Simulation summary

Within r2SCAN + T-matrix and Boltzmann transport, the Co interstitial (Co_i) in zinc blende BP [F-43m] (1 × 10^20 defects per cm^3, each with charge +1 and 2 unpaired electrons, no phonon scattering by free carriers) (remark: this method missed its lab check on dopants that give free carriers; leaves out scattering by the defect's spin or reorientation) is found to have a lattice thermal conductivity at 200 K of 282 W/(m K), a lattice thermal conductivity at 400 K of 135 W/(m K) and a lattice thermal conductivity at 600 K of 95.6 W/(m K). Within r2SCAN + T-matrix and Boltzmann transport, the Mn interstitial (Mn_i) in alpha-Al2O3 [R-3c] (charge state +3, 2 unpaired electrons, free-carrier scattering neglected, defect concentration 1 × 10²⁰ cm⁻³, directionally averaged) (remark: this method missed its lab check on dopants that give free carriers; the defect's scattering is probably a little low; leaves out scattering by the defect's spin or reorientation) is found to have a lattice thermal conductivity at 200 K of 46.8 W/(m K), a lattice thermal conductivity at 400 K of 21.3 W/(m K) and a lattice thermal conductivity at 600 K of 14.7 W/(m K). Within PBEsol (partly with r2SCAN force constants) + T-matrix and Boltzmann transport, As at the In position (AsIn) in cubic InP [F-43m] (1 × 10²⁰ cm⁻³ defects in the +1 charge state, 1 unpaired electron each, excluding scattering by free carriers) (remark: the same calculation in r2SCAN missed its lab check on dopants that give free carriers; the defect's scattering is probably a little low; leaves out scattering by the defect's spin or reorientation; from a small supercell, whose images affect the defect strongly) is found to have a lattice thermal conductivity at 200 K of 26.3 W/(m K), a lattice thermal conductivity at 400 K of 15.2 W/(m K) and a lattice thermal conductivity at 600 K of 10.6 W/(m K).